## Cu2GaAl2 (P-3m1)
r²SCAN results
computed band gap: 0.00 eV